Computed values

With PBEsol on r²SCAN+rVV10 geometries, we obtain for a substrate-free ZrO2 film 5 cation layers thick, cut parallel to the (-111) plane of the monoclinic P21/c crystal (after replacement of 4 O with 4 NH per 44 Å² on each of the two surfaces) (remark: not checked against measurements; sensitive to the arrangement of H) a vacuum-level difference ΔE_vac between the two sides (absolute value) of 0.00 eV.